Simulation summary

CaCuSF (space group P4/nmm), S monovacancy (VS) by r²SCAN with HSE06 band edges (remark: further charges may be stable) => unpaired electron count at charge 0 0.00, unpaired electron count at charge -1 1, unpaired electron count at charge -2 0.00
Ca2ZnO3 (space group Cmc21), Li on Ca's site by r²SCAN with HSE06 band edges (remark: further charges may be stable) => unpaired electron count at charge 0 1, unpaired electron count at charge -1 0.00